β-Ga2O3, Mg_Ga-S_O, charge 0, spin 1/2, on the O site with 3 Ga at a mean 1.91 Å and the Ga site with 6 O at a mean 2.00 Å, about C1 symmetry, nucleus: Ga with 4 O at 1.82 to 1.88 Å, 2.89 Å from the atom with the most spin
functional: PBEsol on HSE06 geometries
remark: this charge is never the stable one; the isotropic part lacks core polarization
⁶⁹Ga isotropic hyperfine coupling: -32.6 MHz
⁶⁹Ga anisotropic hyperfine parameter b (A∥ = a + 2b): -0.70 MHz